- Lu₄FeSbO₁₀ in P2₁/c: r2SCAN+U bulk modulus 147 GPa
- Pd₆Se(010) surface in Pnma: DFT-r2SCAN surface energy 1.0 J/m²
- Ag2HfO3 in P63cm: DFT-r2SCAN calculated band gap 1.6 eV
- NbVS₄ in Pmmn: DFT-HSE06 calculated band gap 0.5 eV
- Nb₅Mn₃ in Im-3m: DFT-r2SCAN density 8.63 g/cm³, cohesive energy 5.14 eV/atom, states at Fermi level 0.51 per eV per atom
- Y₄Co₃TiO₁₄ in R-3m: r2SCAN+U volume 11 Å³ per atom
- Hf3PtC2 in Cmcm, (170) surface: DFT-r2SCAN work function 3.8 eV
- InNbO₃ in Pbca: DFT-r2SCAN volume 15 Å³ per atom